[DFT-PBEsol] Mo2Si [I4/mcm], +1.8% shear strain between [100] and [001]: electronic density of states near the Fermi level (within about 0.2 eV) = 0.777 states/eV per atom, strain energy = 2.120 meV/atom, stress in shear = 2.663 GPa
[DFT-PBEsol] MgPd2Pt [#123]: electronic density of states near the Fermi level (within about 0.2 eV) = 0.998 states/eV per atom, Fermi velocity averaged over the Fermi surface = 3.729 10⁵ m/s, G_Hill = 60.53 GPa, aggregate Young's modulus Y (VRH) = 162.4 GPa, elastic tensor component C11 = 216.7 GPa, elastic tensor component C12 = 138.3 GPa
[DFT-PBEsol] AuPtRuV [#47], +3% equibiaxial strain in (100): electronic density of states near the Fermi level (within about 0.2 eV) = 0.981 states/eV per atom, Fermi velocity averaged over the Fermi surface = 2.702 10⁵ m/s, electron spin polarization in an energy window around E_F = 47.34 %, largest local magnetic moment (spin contribution) = 0.819 μB, strain energy = 24.30 meV/atom, average in-plane stress (tensile positive) = 8.431 GPa
[hybrid DFT (HSE06)] L10 PtPd [P4/mmm]: electronic density of states near the Fermi level (within about 0.2 eV) = 1.140 states/eV per atom, Fermi velocity averaged over the Fermi surface = 4.681 10⁵ m/s